Simulation summary

[hybrid DFT (HSE06)] Ga2Rh3Mn (space group P-3m1, #164), (11-20) facet, film thickness 6.3 Å: magnetic moment = 0.8 μB per atom
[DFT-PBEsol] BiFeBa2O6 (space group Fm-3m, #225), (110) facet, film thickness 11.7 Å (remark: not the ground state): magnetic moment = 0.3 μB per atom
[DFT (r2SCAN)] RhPtNiGa (space group F-43m), (110) surface, 8.4 Å film: magnetic moment = 0.4 μB per atom
[HISS] Al2Ni3Co2 (space group C2/m, #12), (100) facet, film thickness 11.2 Å (remark: doubtful: the cells may be in different spin or electronic states, so their differences needn't come from the stated change): magnetic moment = 0.7 μB per atom
[DFT-PBEsol] In4PdCe (space group Cmcm, #63), (110) facet, film thickness 4.4 Å: magnetic moment = 0.2 μB per atom
[DFT (r2SCAN)] VMnCoPt (space group P-1) (remark: doubtful): magnetic moment = 0.7 μB per atom
[LDA (VWN)] Mn5Ge3 (space group Im-3m, #229): magnetic moment = 0.6 μB per atom; vs experimental value: Mn5Ge3 (hexagonal Mn5Si3 (D8_8) type, P63/mcm): saturation moment per atom = 1.56 μB (earlier measurement)
[DFT (LDA)] FePdNi2B2 (space group Fmm2): magnetic moment = 0.3 μB per atom
[DFT (r2SCAN)] NiPt2Co3Si3 (space group P3m1, #156), (11-20) facet, film thickness 3.8 Å: magnetic moment = 0.5 μB per atom
[DFT-PBEsol] Ni5Fe4 (space group I4/mmm, #139), (100) facet, film thickness 7.5 Å: magnetic moment = 1.6 μB per atom
[DFT-PBEsol] Sn6Fe6Hf (space group P6/mmm, #191) (remark: not the ground state): magnetic moment = 1.0 μB per atom
[vdW-DF-cx+U+SOC] CoBr2 (space group P-3m1), sheet, 2 layers: magnetic moment = 1.0 μB per atom
[DFT (r2SCAN)] Pt2VSSe5 (space group Cm, #8): magnetic moment = 0.1 μB per atom
[rVV10] Rh2BaF12 (space group P-1, #2): magnetic moment = 0.3 μB per atom
[optPBE-vdW] VSiO3 (space group C2/c) (remark: not the ground state): magnetic moment = 0.6 μB per atom
[BEEF-vdW] KMnCl3 (potassium manganese trichloride) (space group P4/mbm, #127) (remark: not the ground state): magnetic moment = 1.0 μB per atom